(112̄0)-oriented rhombohedral IGZO surface [No. 160], thickness t = 6.6 Å | revPBE+D3 (remark: doubtful: it includes the strain energy of another functional's geometry) | surface energy per unit area 1.36 J m⁻²
HfO2 [P42/nmc], (100) surface, 3.6 Å film | AM05 | CBM depth below vacuum 2.07 eV; vs experimental value: HfO2 (phase not stated): electron affinity = 2.5 eV
(112̄0)-oriented trigonal AlAsInSb surface [No. 156], thickness t = 10.9 Å | PBE | mean nearest-neighbour distance 2.568 Å | z_max − z_min of the slab's atomic positions 9.289 Å | shortest interatomic distance 2.427 Å
CsKF2 [P4/mmm], neutral F vacancy (next to 4 Cs and 2 K), 32-atom cell, from the pure elements | vdW-DF2 (remark: doubtful: it includes the strain energy of another functional's geometry) | defect formation enthalpy ΔHf 7.05 eV
monoclinic GaInN₂ [No. 8], neutral vacancy on the Ga sublattice (site 1 of 3), 36-atom supercell, elemental reference states | PBEsol | defect formation enthalpy ΔHf 7.42 eV
Ta2Co [I4/mcm], (101) surface, 5.8 Å film | EAM (force field) | surface energy per unit area 2.29 J m⁻²
trigonal CrMo₃N₄ [No. 164] | PBEsol (remark: without LO-TO splitting) | highest phonon wavenumber at q = 0 (without LO–TO splitting) 626 cm^-1
NbRu2Ti [Fm-3m], (110) surface, 6.6 Å film | PBEsol | mean nearest-neighbour distance 2.617 Å | z_max − z_min of the slab's atomic positions 4.474 Å | shortest interatomic distance 2.549 Å
(110)-oriented cubic lanthanum dihydride surface, thickness t = 9.9 Å | PBEsol | z_max − z_min of the slab's atomic positions 7.825 Å | shortest interatomic distance 2.288 Å
ScInAlN3 [P-3m1] | r²SCAN | lattice constant a 3.120 Å | c 15.35 Å
orthorhombic titanium(III) oxychloride [No. 59] | rVV10 | DOS within ~0.2 eV of EF 0.572 states/eV per atom
W3MoO12 [P4mm], N substituting for O (site 5 of 6), 8.33% N | PBE+rVV10L | total spin moment ms of the cell 0.942 Bohr magnetons | maximum atom-resolved spin moment 0.291 Bohr magnetons
Al3Sb2As [P3m1], (11-20) surface, 8.6 Å film | SCAN | CBM depth below vacuum 4.16 eV
(112̄0)-oriented trigonal MgTe₃Zn₂ surface [No. 156], thickness t = 6.7 Å | SevenNet-0 (machine-learned potential) | surface energy per unit area 0.27 J m⁻²
Ge3Si [P63mc], neutral Si vacancy, 32-atom cell | TASK | calculated HOMO-LUMO gap 0.000 eV
InAlAsBi [R3m], (11-20) surface, 15.6 Å film | r²SCAN | CBM depth below vacuum 4.18 eV
tetragonal AgHf₂Sb₃ [No. 115], Y substitutional on Hf, 1-in-8 replacement | SevenNet-l3i5 (machine-learned potential) | substitution energy E_sub -0.91 eV
copper gallium oxide, two-dimensional crystal | PW91 | DOS within ~0.4 eV of EF 0.296 states/eV per atom
(010)-oriented monoclinic AlGa₃N₄ surface [No. 8], thickness t = 6.4 Å | PBE | mean nearest-neighbour distance 1.871 Å | z_max − z_min of the slab's atomic positions 4.919 Å | shortest interatomic distance 1.800 Å
cubic MoZn₇ [No. 225], Ag substitutional on Zn (next to 12 Zn), 1-in-28 replacement | PBE (remark: doubtful: it includes the strain energy of another functional's geometry) | substitution energy E_sub -0.14 eV
In5GaTe2Se4, sheet | LDA (remark: doubtful) | CBM depth below vacuum 4.62 eV
hexagonal GeMnNb [No. 189] | PBE | DOS within ~0.2 eV of EF 0.664 states/eV per atom | spin polarization near EF 25.44 % | maximum atom-resolved spin moment 0.939 Bohr magnetons
rhombohedral AlGa₂O₆Sc [No. 146] | SevenNet-l3i5 (machine-learned potential) | C44 75.76 GPa | largest normal-mode wavenumber at the simulation cell's Brillouin-zone center 660.9 cm^-1 | Poisson's ratio (Voigt–Reuss–Hill average) 0.307 | longitudinal acoustic velocity (polycrystalline average) 7.790 km/s | aggregate shear-wave velocity VS 4.109 km/s | Debye temperature from elastic wave velocities 630.2 K
orthorhombic MoNb₂Si₈Ti [No. 21], neutral vacancy on the Si sublattice (next to 1 Mo, 3 Nb, 9 Si and 1 Ti), 24-atom supercell, elemental reference states | PBEsol | defect formation enthalpy ΔHf 2.05 eV
white tin (tin), (100) surface plane, thickness t = 17.5 Å | optB86b-vdW | DOS within ~0.2 eV of EF 0.529 states/eV per atom
trigonal AlN₃Sc₂ [No. 164], neutral vacancy on the Sc sublattice (site 3 of 3), 48-atom host supercell | PBE (remark: doubtful: the moment doesn't fit the electron count, so bands are partly filled on this k-mesh) | calculated widest DOS gap near the Fermi level EF 0.734 eV | calculated HOMO-LUMO gap 0.000 eV
orthorhombic C₄HfZr₃ [No. 65], Ti substitutional on Hf, -2.4% biaxial strain in the (110) plane, 1/4 doping | PET-OMat-S (machine-learned potential) | substitution energy E_sub 0.47 eV
rhombohedral GeN₈Si₅ [No. 166], neutral vacancy on the N sublattice (next to 4 Si), 28-atom supercell, elemental reference states | PET-OMat-S (machine-learned potential) | defect formation enthalpy ΔHf 4.18 eV
trigonal MgO₂Zn [No. 156], Al substitutional on Zn (site 3 of 4), 1-in-12 replacement | r²SCAN | lattice constant a 3.259 Å | c 20.55 Å | mean dopant-site bond length (CN = 4) 1.793 Å | change in cell volume per atom 0.055 %
monoclinic Mo₃STe₇W [No. 6] | LDA (remark: doubtful: it includes the strain energy of another functional's geometry) | enthalpy of mixing ΔH_mix from the Pm end members WMo₃Te₈ and WMo₃S₈ 30.22 meV per atom
monoclinic NNbTa [No. 8], neutral interstitial Ta, 27-atom supercell, elemental reference states | PBE | defect formation enthalpy ΔHf 9.01 eV
trigonal Co₂Cu [No. 164] | PBEsol (remark: without LO-TO splitting) | highest phonon wavenumber at q = 0 (without LO–TO splitting) 299 cm^-1